Relaxed structures from a DFT study of Ga on As's site next to Mg on Ga's site in GaAs (F-43m)

They can include metastable forms and reference structures, such as a clean host or a free molecule. Learned potentials proposed many of the starting structures, and made any amorphous part.

A periodic cell (As127Ga128Mg, charge -1), relaxed in r2SCAN:
256
Lattice="-11.3357 11.3357 11.3357 11.3357 -11.3357 11.3357 11.3357 11.3357 -11.3357" pbc="T T T"
Ga 11.334 8.501 -8.501
As 12.751 7.084 -7.084
As 9.914 9.914 -7.088
As 7.104 12.773 -7.088
Ga 11.333 5.667 -5.667
Ga 8.494 8.498 -5.669
Ga 11.334 11.328 -5.677
Ga 5.692 11.36 -5.67
As 7.071 4.256 -4.256
As 12.75 4.251 -4.251
As 7.085 9.919 -4.25
As 12.749 9.909 -4.259
As 9.916 12.741 -4.264
As 18.416 4.247 -4.247
As 9.913 7.081 -4.25
As 4.253 12.756 -4.247
Ga 5.668 2.832 -2.832
Ga 11.337 2.833 -2.833
Ga 17.001 2.835 -2.835
Ga 8.495 5.661 -2.833
Ga 14.168 5.67 -2.836
Ga 5.665 8.498 -2.835
Ga 11.332 8.498 -2.835
Ga 8.501 11.331 -2.836
Ga 2.831 11.36 -2.809
Ga 5.665 14.171 -2.835
As 1.418 1.415 -1.415
As 7.088 1.412 -1.412
As 12.755 1.42 -1.42
As 18.426 1.421 -1.421
As 9.915 4.243 -1.413
As 4.244 4.256 -1.43
As 15.585 4.256 -1.418
As 7.086 7.082 -1.415
As 12.749 7.083 -1.415
As 4.25 9.919 -1.415
As 9.918 9.915 -1.416
As 7.08 12.746 -1.421
As 1.412 12.773 -1.397
As 4.244 15.587 -1.418
As 1.418 18.423 -1.415
Ga 0.002 -0.001 0.002
Ga 5.688 -0.013 0.013
Ga 11.382 -0.021 0.021
Ga 17.009 0.006 -0.005
Ga 2.84 2.833 -0.005
Ga 8.514 2.813 0.013
Ga 14.172 2.839 -0.004
Ga 5.667 5.661 -0.005
Ga 11.333 5.663 0.001
Ga 16.992 5.672 0.012
Ga 2.832 8.498 -0.006
Ga 8.502 8.498 0.001
Ga 14.159 8.502 0.008
Ga 5.665 11.331 0
Ga 11.331 11.336 -0.001
Ga 2.829 14.18 0.012
Ga 8.495 14.163 -0.005
Ga -0.002 17.013 0.008
Ga 5.662 17 -0.004
As 1.418 -1.419 1.419
As 7.112 -1.431 1.431
As 12.856 -1.401 1.401
As 18.418 -1.416 1.416
As -1.415 1.417 1.417
As 4.258 1.413 1.415
As 9.932 1.389 1.431
As 15.615 1.45 1.409
As 1.42 4.25 1.413
As 7.087 4.243 1.414
As 12.75 4.247 1.419
As -1.413 7.088 1.414
As 4.251 7.081 1.413
As 9.919 7.082 1.419
As 15.577 7.087 1.427
As 1.413 9.914 1.414
As 7.084 9.915 1.417
As 4.237 12.741 1.416
As -1.418 12.752 1.42
As 1.414 15.595 1.427
As 7.051 15.557 1.409
As -1.422 18.424 1.422
Ga 5.679 -2.839 2.84
Mg 11.32 -2.819 2.82
Ga 16.99 -2.831 2.832
Ga 2.838 0 2.833
Ga 14.212 0.029 2.818
Ga 19.836 0.001 2.831
Ga 0.003 2.835 2.832
Ga 5.668 2.833 2.836
Ga 11.34 2.822 2.84
Ga 17.021 2.852 2.833
Ga -2.827 5.677 2.833
Ga 2.833 5.667 2.832
Ga 8.501 5.663 2.833
Ga 14.164 5.665 2.837
Ga -0.001 8.501 2.834
Ga 5.665 8.498 2.832
Ga 11.335 8.502 2.835
Ga -2.834 11.334 2.837
Ga 2.824 11.328 2.833
Ga 8.5 11.335 2.831
Ga -0.003 14.171 2.838
Ga 5.648 14.151 2.833
Ga 2.836 17.008 2.837
Ga 8.521 -0.021 2.881
As 18.411 -4.25 4.25
As 4.254 -1.418 4.249
As 1.418 1.416 4.249
As 9.919 4.247 4.249
As -1.408 4.26 4.249
As 4.249 4.251 4.25
As 7.085 7.083 4.249
As 4.241 9.909 4.249
As 9.922 9.922 4.248
As 7.064 12.733 4.248
As 7.094 -4.254 4.255
As 15.623 -1.368 4.255
As 7.081 1.42 4.255
As 12.755 1.407 4.255
As 15.585 4.251 4.251
As -4.251 7.087 4.253
As 1.416 7.084 4.251
As 12.752 7.085 4.252
As -1.416 9.917 4.254
As -4.25 12.75 4.253
As 1.414 12.751 4.253
As -1.422 15.585 4.255
As 4.25 15.587 4.251
As 9.901 -1.401 4.356
Ga 12.993 -4.493 4.493
Ga 11.24 -5.633 5.633
Ga 14.133 -2.74 5.633
Ga 5.673 -5.666 5.666
Ga 16.975 -5.66 5.66
Ga 2.836 -2.837 5.664
Ga 8.472 -2.818 5.712
Ga 5.662 0.004 5.672
Ga 11.318 0.028 5.712
Ga -2.823 2.844 5.664
Ga 2.83 2.836 5.668
Ga 8.497 2.839 5.672
Ga 14.166 2.827 5.666
Ga 0.002 5.672 5.671
Ga 5.664 5.67 5.668
Ga 11.337 5.665 5.664
Ga 17 5.668 5.666
Ga -2.835 8.503 5.673
Ga 2.829 8.499 5.671
Ga 8.508 8.502 5.659
Ga -5.668 11.341 5.675
Ga -0.002 11.335 5.673
Ga 5.656 11.324 5.664
Ga 8.476 14.144 5.666
Ga -2.84 14.169 5.675
Ga 2.833 14.172 5.666
As 12.719 -7.069 7.069
As 4.25 -4.251 7.084
As 9.869 -4.255 7.122
As 15.569 -4.218 7.069
As 7.051 -1.408 7.114
As 12.755 -1.368 7.123
As 4.244 1.418 7.085
As 9.909 1.45 7.114
As -4.253 4.251 7.079
As 1.416 4.251 7.085
As 7.082 4.256 7.085
As 12.752 4.251 7.084
As -7.086 7.086 7.085
As -1.417 7.087 7.089
As 4.249 7.084 7.085
As 9.927 7.087 7.076
As -4.248 9.921 7.093
As 1.414 9.917 7.089
As 7.095 9.92 7.072
As -1.421 12.749 7.093
As 4.249 12.754 7.079
As 9.917 12.751 7.086
Ga 11.339 -8.5 8.501
Ga 8.476 -5.666 8.527
Ga 14.161 -5.66 8.475
Ga 5.648 -2.832 8.52
Ga 11.332 -2.831 8.489
Ga 2.829 -0.012 8.492
Ga 8.495 0.006 8.508
Ga -0.003 2.816 8.484
Ga 5.665 2.835 8.5
Ga 11.333 2.852 8.52
Ga -2.839 5.664 8.497
Ga 2.831 5.67 8.509
Ga 8.512 5.672 8.492
Ga 14.166 5.668 8.5
Ga -5.668 8.5 8.503
Ga 0.004 8.496 8.514
Ga 5.685 8.503 8.484
Ga 11.338 8.504 8.501
Ga -8.496 11.341 8.503
Ga -2.822 11.322 8.523
Ga 2.837 11.34 8.497
Ga 8.506 11.336 8.5
As 9.917 -7.085 9.92
As 7.064 -4.248 9.939
As 12.75 -4.25 9.91
As 4.237 -1.416 9.93
As 9.916 -1.416 9.918
As 1.413 1.397 9.899
As 7.08 1.421 9.925
As -1.427 4.222 9.886
As 4.253 4.247 9.916
As 9.916 4.264 9.93
As -4.255 7.081 9.916
As 1.419 7.081 9.929
As 7.103 7.088 9.899
As -7.078 9.921 9.922
As -1.404 9.905 9.947
As 4.279 9.927 9.886
As 9.921 9.919 9.919
Ga 8.506 -8.5 11.336
Ga 11.338 -5.667 11.329
Ga 8.5 -2.831 11.336
Ga 5.665 0 11.341
Ga 11.331 0.001 11.336
Ga 2.831 2.809 11.311
Ga 8.501 2.836 11.341
Ga -0.017 5.624 11.307
Ga 5.692 5.67 11.311
Ga -8.498 8.503 11.336
Ga 2.877 8.518 11.307
Ga 8.501 8.505 11.335
Ga -2.814 8.455 11.357
As 1.42 4.213 12.704
As -1.434 6.98 12.737
As 4.287 7.081 12.704
As 7.095 -7.072 12.752
As 1.413 -1.413 12.758
As 7.084 -1.417 12.756
As -1.419 1.418 12.752
As 4.25 1.416 12.752
As 7.085 4.25 12.752
As -7.082 7.087 12.754
Ga 2.798 5.703 14.076
Ga 5.665 -2.832 14.174
Ga 2.832 0.007 14.174
Ga -0.004 2.847 14.167
Ga 5.665 2.835 14.174
Ga -2.863 5.624 14.154
Ga 8.494 5.669 14.174
As 4.251 -1.413 15.591
As 1.415 1.425 15.586
As -1.467 4.213 15.591
As 4.234 4.267 15.554
Ga 2.833 -2.832 17.004
Ga 0.003 0.007 17.003
Ga 2.825 2.861 16.996
As 1.42 -1.413 18.422
As 4.244 1.43 18.415
